{"formula": "WPt8Zn2", "sg": "#12", "xc": "r²SCAN", "product of resistivity and electron mean free path along the least favourable axis [×10⁻¹⁶ Ω m²]": 26.0}